| Crystal | System | Method | Remark | Result |
|---|---|---|---|---|
| CC(O)CO adsorbed on Mo(111) | - | rev-vdW-DF2 | this method missed its lab check | E_f [CH4(g)/H2O(g)/H2(g) reference] 2.70 eV |
| amorphous InGaZnO4 with a low mass density of 5.53 g cm⁻³ | O atom (neighbours Ga at 1.81 Å (which has 4 O), Zn at 2.11 Å (4 O), In at 2.24 Å (4 O), In at 2.49 Å (5 O); 2.14 Å from the defect) at an O vacancy (charge +2; the missing O was bonded to 2 In and 1 Ga; nearest metals In at 2.2 Å, Ga at 2.3 Å, In at 2.4 Å, In at 3.3 Å and Ga at 3.6 Å) | HSE06 ΔSCF on r2SCAN geometries | not checked against measurements; a learned potential made the glass; without the cell's charged background, about 0.2 eV higher per unit of positive charge | O 1s XPS binding energy shift vs. the mean over O atoms in the defect-free film 1.02 eV |
| β-silicon nitride | B substituting for Si (B_Si), charge -1, no free-carrier scattering, 1e20 defects/cm³ | PBEsol (partly with r2SCAN force constants) + T-matrix and Boltzmann transport | the same calculation in r2SCAN missed its lab check on dopants that give free carriers; the defect's scattering is probably a little low; this method makes the pure crystal's conductivity far too high | average phonon-defect scattering rate at 2 THz due to force-constant changes only 0.063 ns⁻¹; average phonon-defect scattering rate at 3 THz due to force-constant changes only 0.50 ns⁻¹; average phonon-defect scattering rate at 4 THz due to force-constant changes only 0.78 ns⁻¹; average phonon-defect scattering rate at 6 THz due to force-constant changes only 5.1 ns⁻¹; average phonon-defect scattering rate at 8 THz due to force-constant changes only 22 ns⁻¹; average phonon-defect scattering rate at 12 THz due to force-constant changes only 45 ns⁻¹ |
| otherwise clean 2×1-reconstructed Si(001) under an in-plane strain of −1.5% | reaction H* + H* → H2(g) (recombinative desorption) at the two atoms of one dimer (Si-H and Si-H), 2.29 nm² cell | transition-state theory on rev-vdW-DF2//r2SCAN+rVV10 | r2SCAN+rVV10 missed its lab check on barriers | decadic logarithm of the kinetic constant for passing over the barrier, k in s⁻¹, at 400 °C -3.3; decadic logarithm of the kinetic constant for passing over the barrier, k in s⁻¹, at 600 °C 0.6; decadic logarithm of the kinetic constant for passing over the barrier, k in s⁻¹, at 800 °C 3.0; decadic logarithm of the kinetic constant for passing over the barrier, k in s⁻¹, at 1000 °C 4.7 |
| HfO2/SiO2/Si(001) structure with nitridation of the SiO2 layer | Si atom (bonded to 4 Si at 2.35 to 2.36 Å; 7.1 Å into the Si from the Si/SiO2 interface at the channel's lower face) in a stack | r2SCAN ΔSCF on HSE06 geometries | atoms' shifts narrowly missed their lab check; one small model of the interface; the frozen core made Si's shifts 12% too large in test molecules | Si 2p binding energy shift relative to the average inside the Si layer 0.00 eV |
| BuPO3H2 adsorbed on amorphous HfO2 with 6.7 OH per nm² | coverage 0.42 per nm², reacted: split into C4H10PO3 (on Hf) and H (on O), 1 O-H bond opened | rev-vdW-DF2//r2SCAN+rVV10 | not checked against measurements; one small patch, and a learned potential made the glass; other products may be lower | reactive chemisorption energy, gas-phase reference (negative = exothermic) -2.37 eV |
| interstitial C at the asymmetric 35.4° grain boundary (1 -4 1)/(-11 -4 5) (Σ27) in bcc W | site ranked 2 of 77 from the most stable by a learned potential, 0.78 solute atoms per nm² | RPBE | not checked against measurements | solute energy relative to that at its most favourable site in bulk W (negative values indicate a segregation tendency) -2.26 eV |
| m-zirconia | C interstitial defect (C_i), charge +2, C1 symmetry, local vibrational mode: the 2nd highest of 3, an asymmetric O-C-O stretch | DFT (r2SCAN) | its lab check passed, but had no case like this | ¹²C→¹³C isotope shift of the harmonic frequency for the defect's C atom -30.9 cm^-1; ¹⁶O → ¹⁸O isotope shift of the harmonic frequency for an O atom 1.32 Å from the defect C atom -15.3 cm^-1 |